Simulation summary

PET-OMat-S (machine-learned potential) run on YLuCu₂Te₄ (P2/m) finished: ΔHf = -0.87 eV atom⁻¹
BKS (force field) run on α-cristobalite SiO₂ (P4₁2₁2), +3% [001] uniaxial strain, lateral dimensions fixed finished: E_strain = 1.580 meV per atom, applied uniaxial stress (σ > 0 for tension) = 1.231 GPa
HSE06 run on Cd₇S₄TeSe₂ (Cm) finished: frequency of the lowest Γ-point optical mode (negative values denote imaginary frequencies) = 27.77 cm⁻¹
r2SCAN run on LaPt₂Al₂B (P4/mmm) finished: density of electronic states g(E) within roughly 0.2 eV on either side of the Fermi level = 0.541 states/eV per atom, polarization-averaged intraband plasma energy = 4.602 eV, intraband plasma frequency ωp (E ∥ ab) = 5.178 eV, unscreened plasma frequency along c = 3.149 eV, orientation-averaged ρλ product = 13.38 10⁻¹⁶ Ω m², basal-plane ρλ = 10.94 10⁻¹⁶ Ω m²
M06-SX run on Al3NAs2 (I-4m2), -1.5% uniaxial strain along [110] finished: computed direct gap Eg,dir = 1.055 eV
DD-RSH-CAM run on Au2AlGaS4 (I-4), on the lattice of Ag2AlGaS4 finished: computed bandgap = 1.79 eV
MACE-MPA-0 (machine-learned potential) run on Au₂SbTe (P-6m2) finished: atomic volume = 25.0 Å³ per atom
HSE06 run on chalcopyrite AgGaTe₂, -1.5% (110) biaxial strain finished: out-of-plane strain normal to (110) = 1.285 %
r2SCAN run on TaNb₃V₄Al₄ (Pmm2), +1% equibiaxial strain in (001), other strain components zero finished: average nearest-neighbor distance ⟨dNN⟩ = 2.670 Å, shortest bond length from Al to its first coordination sphere = 2.569 Å, longest Al–X distance (X = first-shell neighbor) = 3.049 Å
PBEsol run on CaMgTl2Cl6 (R-3) finished: atomic volume = 26.3 Å³ per atom
PBEsol run on K₆Hg₃O (C2/m), under an applied pressure of 1 GPa finished: atomic volume = 33.5 Å³ per atom
rVV10 run on CuSiSO₂ (Pmc2₁), under an applied pressure of 1 GPa (remark: doubtful: the k-mesh, or the interpolation on it, may be too coarse) finished: net spin moment = 0.08 μB/atom
r2SCAN run on BaPtZn (P6₃/mmc) finished: unit-cell parameter a = 4.446 Å, c lattice constant = 9.121 Å, volumetric mass density = 8.461 g cm⁻³, average nearest-neighbor distance ⟨dNN⟩ = 2.856 Å
HSE06 run on Heusler MnCo₂Sn, +3% equibiaxial strain in (001), other strain components zero finished: density of electronic states g(E) within roughly 0.2 eV on either side of the Fermi level = 0.488 states/eV per atom, spin polarization near EF = -58.61 %, largest single-site spin moment (m_max) = 4.194 μ_B [observed: unstrained MnCo2Sn (L2_1, Fm-3m): ordered moment = 3.6 μB (for Mn)]
LDA run on ScInN2 (C2/m) (remark: doubtful: it includes the strain energy of another functional's geometry) finished: ΔHf = -1.11 eV atom⁻¹
TM run on Si₅C₃ (Amm2) finished: atomic volume = 12.0 Å³ per atom